gaseous GeMe3(NiPr2)⁺, doublet, cation of: (diisopropylamino)trimethylgermane
functional: ωB97X-D3(BJ)
Ge-C distance (center to ligand): 1.935 Å
Ge-N distance: 1.979 Å
smallest C-Ge-C angle: 112 degrees
largest C-Ge-C angle: 115 degrees
smallest C-Ge-N angle: 100 degrees
largest C-Ge-N angle: 113 degrees

gaseous Ir(MeCp)(cod), name: (1,5-cyclooctadiene)(methylcyclopentadienyl)iridium
functional: G0W0@ωB97X-D3(BJ)//ωB97X-D3(BJ)
remark: not checked against measurements
binding energy of occupied level 7 (counted from the highest, with levels of like energy grouped): 9.9 eV
binding energy of occupied level 8 (counted from the highest, with levels of like energy grouped): 10.1 eV
binding energy of occupied level 9 (counted from the highest, with levels of like energy grouped): 10.9 eV
binding energy of occupied level 10 (counted from the highest, with levels of like energy grouped): 12.0 eV
binding energy of occupied level 11 (counted from the highest, with levels of like energy grouped): 12.1 eV
binding energy of occupied level 12 (counted from the highest, with levels of like energy grouped): 12.3 eV

conversion of adsorbed N2O to adsorbed NO plus adsorbed nitrogen on Ru(0001) covered beforehand by 1.3 DMPD per nm², 1.59 nm² cell, dmpd: 2,4-dimethylpentadienyl
functional: harmonic transition-state theory on rev-vdW-DF2
remark: this method missed its lab check on clean surfaces' barriers
log10 of the forward rate constant in s⁻¹ (200 °C): 11.0
log10 of the forward rate constant in s⁻¹ (300 °C): 11.3
log10 of the forward rate constant in s⁻¹ (400 °C): 11.6
log10 of the backward rate constant in s⁻¹ (300 °C, per site at unit coverages): -7.2
log10 of the reaction probability per collision from the gas (300 °C, if the layer doesn't block it): 0.0

F_O substitutional defect at the 180° DW on (100) in tetragonal BaTiO3, biaxially clamped to SrTiO3 along a and b, defect charge state +1, located at (0.5, 0.5, 0) of the paraelectric parent cell, periodic wall area 65 Å² per defect, wall moved without bending
functional: LDA on r2SCAN+rVV10 geometries
remark: not checked against measurements; the defect partly reverses its neighbours; uncorrected for its images' field, which can attract the wall; may not be converged with the cell's length
barrier for the wall to step through the defect (easier direction): 0.186 eV
barrier for the wall to step through the defect (harder direction): 0.187 eV
highest overall climb for the wall to pass the defect (easier direction): 0.412 eV
highest overall climb for the wall to pass the defect (harder direction): 0.412 eV

atomic chlorine overlayer on the rhodium (100) surface, supercell area of 1.16 nm²
functional: rev-vdW-DF2
mean formation energy per adsorbate (10.3 per nm², against Cl2(g)): -1.79 eV
mean formation energy per adsorbate (13.8 per nm², against Cl2(g)): -1.09 eV

decomposition of adsorbed Ni(CH3N(CH2)CH2CH2N(CH3)CH3)Cl2 to adsorbed NiCl2 and CH3N(CH2)CH2CH2N(CH3)CH3 species on the Al/Ni-terminated (110) surface of NiAl
functional: RPBE//rev-vdW-DF2
activation barrier from the adsorbed reactant: 0.25 eV

the reaction Ti(CH3)2* → Ti(CH3)* + CH3* on Si-terminated C49-TiSi2(021) (axes a < c < b)
functional: harmonic transition-state theory on RPBE//rev-vdW-DF2
log10 of the backward rate constant in s⁻¹ (300 °C, per site at unit coverages): 7.7

β-Si3N4(0001) with 6.0 NH2 and 6.0 NH per nm², reaction Si-N-H* + TaCl5 → Si-N-TaCl4* + HCl (next cycle's ligand exchange; following N-H* + SiCl4 → N-SiCl3* + HCl and then N-SiCl3* + NH3 → N-SiCl2(NH2)* + HCl and then N-SiCl2(NH2)* + NH3 → N-SiCl(NH2)2* + HCl and then N-SiCl(NH2)2* + NH3 → N-Si(NH2)3* + HCl; the grafted Si is bonded to one NH of the surface), 1.50 nm² cell
functional: HSE06-D3(BJ)//r2SCAN+rVV10 with a ωB97M-V cluster correction
remark: not checked against measurements
adsorption energy before reaction (negative if bound): -1.97 eV
reaction energy (from the separated reactants to the separated products): -0.89 eV
reaction energy (from the separated reactants to the adsorbed products, before desorption): -1.21 eV
desorption energy of the gaseous product: 0.33 eV